First-principles data

orthorhombic Ti2VMn2Zn3 (Amm2) | DFT (PBEsol) (remark: doubtful) | formation energy: -0.06 eV/atom
monoclinic InGaSbAs (Cm) | DFT-LDA | formation energy: -0.15 eV/atom
monoclinic Cd3HgZnS5 (Cm) | MACE-MPA-0 (machine-learned potential) | formation energy: -0.57 eV/atom
tin(IV) sulfide, atomically thin sheet | PET-OMat-S (machine-learned potential) | formation energy: -0.39 eV/atom
HfZrSi4 (F222) | RPBE | formation energy: -0.50 eV/atom
rhombohedral CuIn (R-3m) | DFT-LDA (remark: doubtful: it includes the strain energy of another functional's geometry) | formation energy: 0.18 eV/atom
hexagonal In2GaAlSe6 (P-6m2) | DFT (PBEsol) | formation energy: -0.46 eV/atom
Ga2Al2As3Sb (Pm) | DFT (PBEsol) | formation energy: -0.30 eV/atom
hexagonal gallium(II) selenide (P6_3/mmc) | PBE+D3(BJ) | formation energy: -0.30 eV/atom [lab value: GaSe (phase not stated): formation enthalpy = -146.4 kJ/mol (298 K)]
monoclinic Pt3PdGeSi3 (Pm) | vdW-DF2 | formation energy: -0.37 eV/atom
rhombohedral YSc3AlN5 (R3m) | DFT (PBEsol) | formation energy: -1.81 eV/atom
alpha-cesium lead tribromide | revPBE+D3(BJ) | formation energy: -1.54 eV/atom